We ran HSE06-D3(BJ)//r2SCAN+rVV10 with a CCSD(T) cluster correction on the etch step (*NH)(*O)2SiF + HF(g) + NH3(g) → (*NH)(*O)SiF2 + *OH + NH3(g) (HF breaking the Si-O back bond, with NH3 as the proton's relay; NH in place of one of the site's O neighbours) on α-cristobalite SiO2(101) with 4.9 single silanols per nm² (1.63 nm² cell) (remark: not checked against measurements; a lower adsorbed state, with the proton already passed, may exist) and found that its coadsorption energy E_coads of both reactant molecules (negative = bound) is -1.22 eV. We ran r2SCAN-D4//ωB97X-D3(BJ) on gaseous S(OH)⁺ (triplet, cation of: hydroxosulfur) (remark: the singlet is spin-contaminated, so the true gap is probably about twice this) and found that its singlet energy relative to the triplet (without ZPE) is 0.30 eV. We ran rev-vdW-DF2 on the reaction AlCpI* → Al(Cp)* + I* on Al-terminated θ-CuAl2(001) (remark: the saddle has no imaginary mode on a rigid slab) and found that its length of the breaking Al-I bond in the transition state is 3.08 Å and its ΔE_ZPE‡ for the forward reaction is -0.06 eV. When A15 Mo₃Al is calculated with r2SCAN + Boltzmann transport (remark: this method missed its lab check), the resistivity due to electron-phonon scattering at 295 K is 21.2 μΩ cm, the resistivity due to electron-phonon scattering at 373 K is 28.0 μΩ cm and the resistivity due to electron-phonon scattering at 673 K is 53.4 μΩ cm. We ran rev-vdW-DF2 on the reaction Ir(C2H4)2(Cp)* → Ir(cyclo[CCHCHCHCH])(C2H4)2* + H* on Al/Ir-terminated IrAl(110) (remark: this method missed its lab check) and found that its ETS − EIS, with the adsorbed reactant as initial state is 0.09 eV and its energy of the activated complex relative to the reactant in the gas phase is -0.57 eV. We ran HSE06 on r2SCAN+rVV10 geometries on Be-doped wurtzite AlN with 6.25% cation substitution and compensating N vacancies on 2.08% of N sites (unstressed, one Al₄₅Be₃N₄₇ SQS, uniform polarity inversion across the flat-layer hexagonal state) and found that its calculated bandgap energy (at the transition state) is 2.36 eV. We ran r2SCAN on r2SCAN+rVV10 geometries on the reaction As-Se + H2O → As-OH + H-Se of one molecule with one As-Se bond in As₂Se₃ glass (one site selected for a low-lying transition state and product, d(As–Se) = 2.4 Å, ∠As–Se–As = 86°, attacked As with 3 Se neighbors, leaving Se with 2 As) (remark: the same calculation in r2SCAN+rVV10 missed its lab check on reaction energies; a learned potential made the glass; the molecule falls apart with next to no barrier) and found that its E(product) − E(empty glass) − E(free molecule) is 0.48 eV. We ran r²SCAN on ZrB2 (space group P6/mmm) (AlB2-type structure, in shear on (11-20) along [0001], other stresses relaxed) and found that its relative volume change at 21% shear strain is 4.4 %.